Simulation summary

| Crystal | Space group | Case | Functional | Result |
|---|---|---|---|---|
| cubic Ti2VPt | No. 225 | - | PET-OMat-S (machine-learned potential) | Hill-averaged shear modulus GH 51.22 GPa; aggregate Young's modulus Y (VRH) 138.4 GPa; C11 227.7 GPa; C12 118.2 GPa; C44 48.98 GPa; VRH Poisson's ratio 0.351 |
| orthorhombic Cu3AsS4 | - | -0.5% (001) biaxial strain | DFT (PBE) | longest Cu–neighbour distance in the first coordination sphere 2.323 Å; out-of-plane strain normal to (001) 0.278 % |